First-principles data

TbNi2GeP [I4mm] was studied in r2SCAN meta-GGA, where its modulus of elasticity in shear equals 76 GPa and its modulus of elasticity equals 193 GPa.
Within HSE06 hybrid DFT, CuIn2AsTe2 [Cc] is found to have a calculated VBM–CBM gap of 0.70 eV.